| Crystal | Space group | Case | Theory | Remark | Quadrupole coupling eQVzz/h of ²⁷Al [MHz] |
|---|---|---|---|---|---|
| wurtzite aluminum nitride | P6₃mc | missing aluminum atom adjacent to a hafnium-on-aluminum substitution, charge 0, spin 1, about Cs symmetry, nucleus: Al with 4 N at 1.87 to 1.89 Å, 1.87 Å from the atom with the most spin, mean of 2 alike, the lower in isotropic coupling's size of 2 such | PBEsol on HSE06 geometries | the sign means little, as η is near 1 | -3.16 |